| Crystal | Space group | Case | Theory | Mean first-shell distance R for Pb–Te pairs [Å] | Mean first-shell distance R for Cd–Te pairs [Å] |
|---|---|---|---|---|---|
| Pb0.857Cd0.143Te | Fm-3m | random substitutional alloy | r2SCAN+rVV10 | 3.24 | 3.09 |